Simulation summary

## Pb4SnSe5 (I4/mmm)
r²SCAN results
hole mass (harmonic mean over directions): 0.143 m_e